| Compound | Space group | Theory | Volume [A^3/atom] |
|---|---|---|---|
| Ga4AlP3As2 | Imm2 | DFT-LDA | 20.9 |